compound & system & functional & nearest surface Ir distance from adsorbate H [angstrom] \\
\hline
H adatom on Ir(111) precovered with 7.8 CO per nm² & slab area 1.03 × 10⁻¹⁴ cm² per cell & rev-vdW-DF2 & 1.60 \\